Sb2SeTe2 (P2/m, No. 10), sheet, number of layers: 3 / rVV10 / ionization energy: 5.11 eV
Sn2Zr3Se8(110) surface (C2/m, No. 12), 13.3-Å-thick slab / PBEsol / ionization energy: 5.17 eV
KTlCdSnTe4(001) surface (I222, No. 23), 12.7-Å-thick slab / PBEsol / ionization energy: 5.39 eV
KGaPo2(101) surface (I4/mcm, No. 140), 11.0-Å-thick slab / r2SCAN+D3(BJ)-ATM / ionization energy: 4.66 eV
YGaN2(11-20) surface (P3m1, No. 156), 3.5-Å-thick slab / r2SCAN / ionization energy: 3.73 eV
ScZrTaO6 (P42nm), (100) surface, 4.8 Å film / TM / ionization energy: 7.68 eV
NaHgPS4 (I-4), (100) surface, 6.3 Å film / HSE06 / ionization energy: 6.38 eV
MgZnTe2 (I-42d), (110) surface, 6.7 Å film / HSE06 / ionization energy: 6.00 eV
InAl3As3Sb(11-20) surface (P3m1, No. 156), 6.2-Å-thick slab / r2SCAN / ionization energy: 5.41 eV
MgZnS2(001) surface (Pnma, No. 62), 6.9-Å-thick slab / HSE06 / ionization energy: 6.85 eV
La2GeI2 (P-3m1, No. 164), sheet, number of layers: 2 / r2SCAN+rVV10 / ionization energy: 5.07 eV
CsAcS2(11-20) surface (R-3m, No. 166), 6.6-Å-thick slab / HLE17 / ionization energy: 4.60 eV
PbSbO2I(010) surface (P21/m, No. 11), 10.6-Å-thick slab / PBEsol / ionization energy: 5.47 eV
MgC2(100) surface (P42/mnm, No. 136), 3.9-Å-thick slab / HISS / ionization energy: 8.12 eV
GaBr2, (001) film, thickness ~10 Å, I replacing the outermost Br atoms / HSE06 / ionization energy: 6.82 eV
CsCl-type KF(110) surface, 11.2-Å-thick slab / LDA / ionization energy: 5.81 eV [observed: KF (Fm-3m): ionisation energy = 10.44 eV (photoelectric threshold)]
LaScO3 (P21/m), (001) surface, 6.4 Å film / HSE06 / ionization energy: 6.11 eV
Ba2H3I(11-20) surface (P-3m1, No. 164), 4.4-Å-thick slab / LDA / ionization energy: 4.49 eV
ZnTiF6(11-20) surface (R-3, No. 148), 13.3-Å-thick slab / PBEsol / ionization energy: 8.68 eV
Zn4SSe2Te(11-20) surface (R3m, No. 160), 4.0-Å-thick slab / rev-vdW-DF2 / ionization energy: 5.87 eV
Hf2SnS5Se, neutral Se-on-S antisite (site 2 of 5) in a sheet, 27-atom cell / HSEsol (remark: doubtful) / ionization energy: 6.87 eV
MgNiO3(0001) surface (R-3, No. 148), 9.0-Å-thick slab / TASK / ionization energy: 7.68 eV
ZnVO3(001) surface (P-1, No. 2), 15.0-Å-thick slab / MS1 / ionization energy: 5.36 eV
TlCoCl3(10-10) surface (P63/mmc, No. 194), 11.7-Å-thick slab / r2SCAN (remark: doubtful: the run may have ended in a false, metastable or unconverged electronic or spin state) / ionization energy: 5.44 eV
CdCo2F6(11-20) surface (P-31m, No. 162), 10.3-Å-thick slab / HISS / ionization energy: 8.88 eV
CdInSbSe(11-20) surface (R3m, No. 160), 11.2-Å-thick slab / HSE06 / ionization energy: 5.36 eV
Cd5STe4(100) surface (I-4m2, No. 119), 9.0-Å-thick slab / HLE16 / ionization energy: 6.73 eV
GeI2 (P63mc, No. 186), sheet, number of layers: 2 / rVV10 / ionization energy: 6.04 eV
HgSe(110) surface (Pmn21, No. 31), 7.8-Å-thick slab / r2SCAN / ionization energy: 5.61 eV [observed: HgSe (F-43m): ionisation energy = 5.8 eV (photoelectric threshold)]
Ga4GeSb2Te(100) surface (I-42m, No. 121), 12.1-Å-thick slab / r2SCAN / ionization energy: 4.47 eV
Cd2OSe(100) surface (Cmc21, No. 36), 5.6-Å-thick slab / HSE06 / ionization energy: 5.80 eV
In3Al2As4Sb(010) surface (Imm2, No. 44), 8.5-Å-thick slab / vdW-DF-cx / ionization energy: 4.81 eV